DFT results

At the rev-vdW-DF2 level, the reaction Ta(CH3)3Cl2* + H* → Ta(CH3)3Cl* + HCl* on Al-terminated Al3Ta(110) (remark: this method missed its lab check; an adsorbed state has a lower form, perhaps behind a barrier; only an estimate, as no saddle converged) shows an E$_{TS}$ − E$_{IS}$, with the reactants adsorbed separately as the initial state of 0.62 eV. According to rev-vdW-DF2, the reaction Zn(C2H5)* + H* → Zn* + C2H6* on Co(0001) (remark: this method missed its lab check) has an E$_{TS}$ − E$_{IS}$, with the reactants adsorbed separately as the initial state of 1.53 eV. At the optB88-vdW//rev-vdW-DF2 level, the reaction WOCl$_{4}$* + Zn* → WOCl$_{3}$* + ZnCl* on the W(110) surface (remark: the same calculation in rev-vdW-DF2 missed its lab check; only an estimate, as no saddle converged; the top lies below the separated reactants or products) shows an E$_{TS}$ − E$_{IS}$, with the reactants adsorbed separately as the initial state of -0.01 eV. At the rev-vdW-DF2 level, the reaction CH$_{2}$C* + O* → CHC* + OH* on the Rh(111) surface (remark: this method missed its lab check) shows an E$_{TS}$ − E$_{IS}$, with the reactants adsorbed separately as the initial state of 1.54 eV. According to optB88-vdW//rev-vdW-DF2, the reaction CH2C* + O* → CHC* + OH* on Ru(0001) (remark: the same calculation in rev-vdW-DF2 missed its lab check) has an E$_{TS}$ − E$_{IS}$, with the reactants adsorbed separately as the initial state of 1.89 eV. At the r²SCAN+rVV10//rev-vdW-DF2 level, the reaction MoO$_{2}$I$_{2}$* + Si* → MoO$_{2}$I* + SiI* on the Mo(110) surface (remark: the same calculation in rev-vdW-DF2 missed its lab check) shows an E$_{TS}$ − E$_{IS}$, with the reactants adsorbed separately as the initial state of 1.54 eV. According to r²SCAN+rVV10//rev-vdW-DF2, the reaction Al(CH3CH(CH2)CH3)3Cl* + TiCpCl2* → Al(CH3CH(CH2)CH3)2Cl* + Ti(CH3CH(CH2)CH3)CpCl2* on Al-terminated Al3Ti(110) (remark: the same calculation in rev-vdW-DF2 missed its lab check; may include the slab's own magnetism; further bonds break past the saddle) has an E$_{TS}$ − E$_{IS}$, with the reactants adsorbed separately as the initial state of 1.87 eV. According to RPBE//rev-vdW-DF2, the reaction Ti(NH)Cl* + H* → Ti(NH)* + HCl* on N/Ti-terminated TiN(100) (remark: the saddle is only one stage's, and another may be higher; freeing the products takes more than this barrier; a lower minimum lies just before the saddle; DFT didn't follow the whole path; a reactant or product has no intact minimum) has an E$_{TS}$ − E$_{IS}$, with the reactants adsorbed separately as the initial state of 2.31 eV. At the RPBE//rev-vdW-DF2 level, the reaction Ir(Me-amd)(CO)2* + O* → Ir(CH3NC(CH3)NCH2)(CO)2* + OH* on Ir(111) (Me-amd: N,N'-dimethylacetamidinate) shows an E$_{TS}$ − E$_{IS}$, with the reactants adsorbed separately as the initial state of 1.49 eV. According to RPBE//rev-vdW-DF2, the elementary step MoO$_{2}$Cl$_{2}$(ads) + H(ads) → MoO$_{2}$Cl(ads) + HCl(ads) on tetragonal MoSi$_{2}$(112) with Si termination (remark: a lower path, on which other bonds change too, may exist; only an estimate, as no saddle converged) has an E$_{TS}$ − E$_{IS}$, with the reactants adsorbed separately as the initial state of 2.31 eV. According to RPBE//rev-vdW-DF2, Ir(C$_{2}$H$_{5}$)F$_{5}$* + H* → IrF$_{5}$* + C$_{2}$H$_{6}$* on IrAl(110) (Al/Ir termination) (remark: only an estimate, as no saddle converged) has an E$_{TS}$ − E$_{IS}$, with the reactants adsorbed separately as the initial state of 1.54 eV. At the optB88-vdW//rev-vdW-DF2 level, the reaction Ni(dmap)* + O* → Ni(CH3N(CH2)CH2CH(CH3)O)* + OH* on Ni(111) (dmap: 1-dimethylamino-2-propoxide) (remark: the same calculation in rev-vdW-DF2 missed its lab check) shows an E$_{TS}$ − E$_{IS}$, with the reactants adsorbed separately as the initial state of 1.59 eV. At the RPBE//rev-vdW-DF2 level, the reaction RhF2* + H* → RhF* + HF* on Al/Rh-terminated RhAl(110) (remark: only an estimate, as no saddle converged; further bonds break past the saddle) shows an E$_{TS}$ − E$_{IS}$, with the reactants adsorbed separately as the initial state of 1.38 eV. At the optB88-vdW//rev-vdW-DF2 level, the elementary step W(CH$_{3}$)$_{2}$(ads) + H(ads) → W(CH$_{3}$)(ads) + CH$_{4}$(ads) on tetragonal WSi$_{2}$(112) with Si termination (remark: the same calculation in rev-vdW-DF2 missed its lab check; a much lower path may exist) shows an E$_{TS}$ − E$_{IS}$, with the reactants adsorbed separately as the initial state of 1.25 eV. According to rev-vdW-DF2, the H$_{2}$O* + Cl* -> HCl* + OH* step on the Si-terminated TaSi$_{2}$(10$\bar{1}$2) slab (remark: this method missed its lab check) has an E$_{TS}$ − E$_{IS}$, with the reactants adsorbed separately as the initial state of 0.55 eV. At the rev-vdW-DF2 level, the reaction Al(CH3CH(CH2)CH3)* + H* → Al* + CH3CH(CH3)CH3* on Al-terminated θ-CuAl2(001) (remark: this method missed its lab check; a lower minimum lies just before the saddle) shows an E$_{TS}$ − E$_{IS}$, with the reactants adsorbed separately as the initial state of 1.31 eV. According to rev-vdW-DF2, the reaction CH$_{3}$CN* + O* → CH$_{2}$CN* + OH* on the Cu(111) surface (remark: this method missed its lab check; a lower minimum lies just before the saddle) has an E$_{TS}$ − E$_{IS}$, with the reactants adsorbed separately as the initial state of 0.25 eV. At the r²SCAN+rVV10//rev-vdW-DF2 level, the reaction SiN(CH3)2* + H* → HN(CH3)2* + Si* on Si-terminated MnP-type RhSi(011) (axes b < a < c) (remark: the same calculation in rev-vdW-DF2 missed its lab check; only an estimate, as no saddle converged) shows an E$_{TS}$ − E$_{IS}$, with the reactants adsorbed separately as the initial state of 0.81 eV. According to optB88-vdW//rev-vdW-DF2, the reaction of surface-bound NH$_{3}$ with one bromine adatom that leaves NH$_{2}$ and HBr adsorbed on the Mo/N-terminated (001) face of beta-phase Mo$_{2}$N (remark: the same calculation in rev-vdW-DF2 missed its lab check; the program warned about an electronic state) has an E$_{TS}$ − E$_{IS}$, with the reactants adsorbed separately as the initial state of 2.02 eV.